First-principles data

YNi3ZnAl (space group P-62m) by r2SCAN meta-GGA -> ratio of the second-greatest to the greatest of the three principal plasma energies 0.32, share of sunlight that a flat surface absorbs 36 %, transmittance of daylight through a film 10 nm thick 28 %, plasmonic quality −ε1/ε2 at 633 nm 0.47, reflectance at 633 nm 66 %, contrast of the reflectance between polarisations at 633 nm 11 points
Na5GdMo4O16 (space group I41/a) by r2SCAN+U -> formation energy -2.32 eV/atom
In4As3Te (space group I-42m) by r2SCAN meta-GGA -> density 5.34 g/cm³, energy above competing phases 104 meV/atom, states at Fermi level 0.29 per eV per atom
Hf2CuGa3 (space group Cm) by r2SCAN, with independent particles -> film's extinction coefficient k at 365 nm 2.55, film's refractive index n at 365 nm 2.92